Ba2GaZrO5F in P4mm; hybrid DFT (HSE06); theoretical least direct gap 4.57 eV; density 6.38 g/cm³; energy above competing phases 116 meV/atom
KBa2O(AsO4) in I4/mcm; hybrid DFT (HSE06); theoretical least direct gap 3.75 eV; density 4.88 g/cm³; energy above competing phases 55 meV/atom
USc₆C₆ in P1; hybrid DFT (HSE06); theoretical least direct gap 0.67 eV
Ba₂SrGe₂Si₂Se in Ima2; hybrid DFT (HSE06); theoretical least direct gap 1.04 eV; theoretical band gap with spin-orbit coupling 1.04 eV
Rb2SnBr4 in Cmmm; hybrid DFT (HSE06); theoretical least direct gap 3.71 eV
NiCoCrNbO₆ in R-3; hybrid DFT (HSE06); theoretical least direct gap 3.51 eV; theoretical band gap with spin-orbit coupling 3.50 eV
SnO(SO₄) in Pnma; hybrid DFT (HSE06); theoretical least direct gap 4.44 eV; theoretical band gap with spin-orbit coupling 4.44 eV; density 4.16 g/cm³; energy above competing phases 25 meV/atom
SmAgTiO₄ in P-42₁m; hybrid DFT (HSE06) (remark: 4f levels left out); theoretical least direct gap 3.01 eV; theoretical band gap with spin-orbit coupling 2.86 eV